DFT results

CoSe (cobalt monoselenide) (P63/mmc, #194)
functional: DFT (r2SCAN)
min. optical phonon freq. at Γ (imag. as negative): 104.0 cm⁻¹